Calculated properties

RbCuSe [P63/mmc]
functional: DFT (r2SCAN)
net moment: 0.0 μB per atom